DFT results

| Crystal | Symmetry | Case | experimental value | Functional | Result |
|---|---|---|---|---|---|
| Cu₂InGaO₄ | P3̄m1, No. 164 | O-site Cl (ClO) (next to 1 Cu), x_Cl = 25% | - | DFT-PBE | lattice constant a 3.221 Å; c 13.19 Å; d_avg (doped site to nearest atom) 2.117 Å; ΔV/V (per-atom volumes) 15.74 % |
| AuCu3-type LaBi₃ | - | (1 1 1) surface plane, 5.8-Å-thick slab | - | DFT-r2SCAN | workfunction 3.8 eV |
| WAl₅ | P6₃22, No. 182 | neutral W vacancy (VW), calculated in a cell of 48 atoms | - | DFT (LDA) | near-Fermi-level density of states (DOS, window half-width ≈ 0.4 eV) 0.234 states/eV per atom |
| rutile MoO2 | P42/mnm | (001) surface, 8.0 Å film | MoO2 (P21/c): work function 5.9 eV (photoemission spectroscopy) | DFT-PBE | workfunction 4.0 eV |
| vacancy-ordered double perovskite Cs₂TeBr₆ | - | - | - | DFT-PBEsol | E_f -1.3 eV atom⁻¹ |
| LaBC | I4mm, No. 107 | La-site Ba (BaLa), sublattice concentration 1/8 | - | DFT-PBEsol | near-Fermi-level density of states (DOS, window half-width ≈ 0.4 eV) 0.421 states/eV per atom |
| Zn₂SSe | P3m1, No. 156 | (112̄0) surface plane, 5.8-Å-thick slab | - | MACE-MPA-0 (machine-learned potential) | surface energy per unit area 0.3 J m-2 |
| wurtzite InSb | - | - | InSb (zincblende, F-43m): formation enthalpy -30.5 kJ/mol (300 K) | DFT (LDA) | E_f -0.1 eV atom⁻¹ |